Calculated properties

compound & symmetry & system & theory & result & expt. \\
\hline
KCuS & Pnma, orthorhombic & Ni$_\text{Cu}$ defect, substituted fraction x = 1/8 & HSE06 & computed largest energy gap near the Fermi level 2.656 eV; computed E$_{LUMO}$ − E$_{HOMO}$ 2.656 eV; net spin magnetisation per cell 1 μB; largest on-site spin moment 0.957 μB & - \\
PtS & P4$_{2}$/mmc, tetragonal & - & DD-r²SCANH & computed largest energy gap near the Fermi level 1.360 eV; computed E$_{LUMO}$ − E$_{HOMO}$ 1.360 eV & band gap 0.64 eV (tetragonal, B17, polycrystal, thermal gap, p-type) \\